Crystal  Case  Functional  Remark  Quadrupole coupling C_Q of ¹⁷O [MHz]
InGaZnO$_4$ (amorphous, quench rate = 270 K/ps)  O atom (bonded to 2 Ga and 1 Zn; 3.21 Å from the defect) at interstitial H (charge -1; as H on metal; nearest metals Zn at 1.6 Å, Zn at 1.8 Å, In at 2.7 Å, Zn at 3.2 Å and Zn at 3.6 Å)  HSE06 on r2SCAN geometries  such values missed their lab check; a learned potential made the glass; the structure isn't a minimum in HSE06; usually not the lowest form at this charge  4.75